- Li4HfO3F2 (space group No. 71): r2SCAN meta-GGA magnetic moment per atom 0.0 μ_B/atom
- RbCuSc2Te4 (space group No. 63): DFT (PBE) magnetic moment per atom 0.0 μ_B/atom
- Y5Bi3F (space group No. 193): r2SCAN meta-GGA (remark: the magnetic order is undecided) magnetic moment per atom 0.0 μ_B/atom
- TlAuF4 (space group No. 140): HSE06 hybrid DFT magnetic moment per atom 0.0 μ_B/atom
- HgIO3 (space group C2/m): HSE06 hybrid DFT magnetic moment per atom 0.0 μ_B/atom
- KMo2O6 (space group P4/m): r2SCAN meta-GGA (remark: the magnetic order is undecided) magnetic moment per atom 0.0 μ_B/atom
- RbICl (space group No. 84): DFT (PBE) magnetic moment per atom 0.0 μ_B/atom
- KCoO2 (space group No. 92): r²SCAN+rVV10 magnetic moment per atom 0.0 μ_B/atom